Computed values

Formula	Space group	System	Functional	Remark	Result
LiH2C5O4	P-1	at 300 K	r2SCAN	-	intragrain lattice thermal conductivity along a for a grain size of 100 nm 1.3 W/(m K); b-axis κ_ph within one 100 nm crystallite 2.3 W/(m K); lattice contribution to the thermal conductivity along c within one grain of size 100 nm 1.2 W/(m K)
monoclinic PtP2O7	P21/c, No. 14	holes in the valence band	r2SCAN + spin-orbit coupling	-	peak thermoelectric power factor per relaxation time at 900 K 5.6 ×10¹⁰ W/(m K² s)
MnNi14Ge	P4/mmm	-	r2SCAN + spin-orbit coupling	-	manganese orbital moment m_orb for S ∥ c 0.014 μ_B; Mn orbital moment for magnetization along the a axis 0.016 μ_B
hexagonal strontium manganese arsenide (SrMn6As4)	P-6m2, No. 187	-	r2SCAN + spin-orbit coupling	-	magnetocrystalline anisotropy energy per unit volume -0.11 MJ/m³; magneto-crystalline anisotropy energy E_MCA -0.023 meV per magnetic atom
monoclinic indium chromium fluoride (In2CrF4)	P2/m, No. 10	-	r2SCAN	-	T_CW 3.2 K
monoclinic CaP2O6	Cc, No. 9	N substituting for O, under growth conditions most conducive to the defect, on the 4a site at (0.11, 0.1, 0.54)	r2SCAN with HSE06 band edges	-	ΔH_f (E_F = E_VBM + E_g/2) 1.29 eV
monoclinic KLuP2O7	P21/c, No. 14	evaluated at temperature T = 300 K	r2SCAN	-	intragrain lattice thermal conductivity along a for a grain size of 100 nm 0.75 W/(m K)
Ni2IrZn6	P-3m1	-	r2SCAN	-	Ir NQCC (absolute value) 106 MHz; position of the highest-frequency peak in the iridium NQR spectrum 53.2 MHz
Mn3PtTe8	R-3m	-	r2SCAN + spin-orbit coupling	-	manganese orbital moment m_orb for S ∥ c 0.053 μ_B
Y2Ir2ZnAl	Ibam	193Ir Mössbauer spectrum	r2SCAN	-	Mössbauer quadrupole splitting of iridium -1.56 mm/s; principal EFG component V_zz at the Ir site -10.0 ×10²¹ V/m²; EFG asymmetry parameter η at the Ir site 0.23
tetragonal Co2CrAl intermetallic	P4/mmm, No. 123	-	r2SCAN	-	spin wave stiffness D 279 meV Å²; exchange stiffness A 7.8 pJ/m
cubic magnesium cadmium oxide (MgCd3O4)	P-43m, No. 215	Cl substituting for O, Δμ at the growth limit of lowest defect ΔH_f	r2SCAN with HSE06 band edges	further charges may be stable	ΔH_f (E_F = E_VBM + E_g/2) -0.82 eV